r2SCAN predicts that SmAu3Al7 in R-3c, #167 has a formation energy of -0.57 eV/atom. r2SCAN+rVV10 predicts that monoclinic Cs<sub>3</sub>BAs<sub>2</sub> in C2/c has a formation energy of -0.56 eV/atom. r2SCAN gives orthorhombic Hf<sub>2</sub>AlSi in Amm2 a formation energy of -0.67 eV/atom. r2SCAN gives orthorhombic Lu<sub>3</sub>Mn<sub>4</sub>Ge<sub>4</sub> in Immm a formation energy of -0.61 eV/atom.